Hf2NiIr3Si4 (space group P-4m2, tetragonal); r2SCAN; D(EF) 0.45 per eV per atom